Calculated properties

V_N–H complex near the Si(001)/Si3N4 interface, 0.3 Å into the amorphous Si3N4 from interface 1 / hybrid DFT (HSE06) (remark: one site in one model; the defect moves or rebonds away from this site; this method missed its lab check) / isotropic HFCC (29Si) of the atom with the largest spin population, charge state +1: -307.5 MHz
interstitial O near SiO2 on Si-strained Si0.5Ge0.5(001), 0.1 Å into the Si0.5Ge0.5 from interface 1, bonded to 2 Si at charge 0, bonded to 2 Si at charge -2 / hybrid DFT (HSE06) (remark: one site in one model; its rebonding leaves an atom further out short of a bond; this method missed its lab check) / isotropic HFCC (29Si) of the atom with the largest spin population, charge state -1: -300.8 MHz
Si monovacancy near the interface between Si2N2O and Si(001), 9.0 Å into the Si from interface 2, at a site bonded to 4 Si / hybrid DFT (HSE06) (remark: one site in one model; this method missed its lab check) / isotropic HFCC (29Si) of the atom with the largest spin population, charge state +1: -246.4 MHz
V_Ge near the interface of SiO2 on strain-relaxed Si0.25Ge0.75(001), 6.1 Å into the Si0.25Ge0.75 from interface 2, at a site bonded to 3 Ge + 1 Si / hybrid DFT (HSE06) (remark: one site in one model; this method missed its lab check) / isotropic HFCC (29Si) of the atom with the largest spin population, charge state +1: -303.3 MHz